Calculated properties

1. Rh (rhodium) (Fm-3m), molybdenum atoms randomly occupying rhodium lattice sites, 2.9 for every 100 atomic sites of the perfect crystal: DFT-PBEsol closest Mo···Mo contact 2.80 Å, closest Mo···Rh contact 2.59 Å, closest Rh···Rh contact 2.63 Å